Computed values

diffusion of the Co vacancy along the coincidence interface of B20 CoSi(001) with Ti-terminated TiN(111), 6:15 heterointerface supercell, azimuthal angle 0°, misfit strain of 1.5% and -2.4% accommodated in TiN; RPBE (remark: the same calculation in r2SCAN missed its lab check; an idealized interface; not relaxed in its magnetic state; the interface was relaxed in a higher electronic state); E_seg relative to the same defect in bulk CoSi (negative = bound) -0.21 eV